Computed values

compound	case	method	remark	⁷¹Ga quadrupole coupling C_Q (eQV_zz/h) [MHz]	asymmetry parameter η of the electric field gradient tensor
amorphous InGaZnO4 (cooled at 270 K/ps)	Ga atom (bonded to 4 O; 3.03 Å from the defect) at interstitial H (charge -1; as a hydroxyl; nearest metals Ga at 2.5 Å, Zn at 2.6 Å, Ga at 2.6 Å, In at 2.8 Å and Ga at 3.0 Å)	r²SCAN	such values missed their lab check; a learned potential made the glass; metals trap two of the electrons, and in HSE06 such forms are almost never as stable as charge +1; includes a lasting rearrangement of the glass	20.6	0.21